Simulation summary

When vanadium replacing Si adjacent to a Si-on-C antisite in 4H-SiC in P6_3mc (4H polytype, charge +1, on the C site with 4 Si at 1.89 Å and the Si site with 4 C at 1.88 to 1.89 Å, atom: V with 4 C at 1.91 to 2.37 Å and 4 Si at 2.29 to 2.63 Å, part of the defect) is calculated with PBEsol ΔSCF on r2SCAN geometries (remark: such values missed their lab check, which had only other elements; less sure, as charge may have moved towards the hole), the V 2p core-level binding-energy shift relative to vanadium (V) on the Si site at charge +1 is -0.79 eV.